At the r2SCAN, initial state alone level, Ruddlesden-Popper SrLa2Al2O7 (element: O) shows an average oxygen 1s XPS binding energy (initial-state estimate) of 526.23 eV and an initial-state ΔE_B of O 1s (max − min over sites) of 0.51 eV.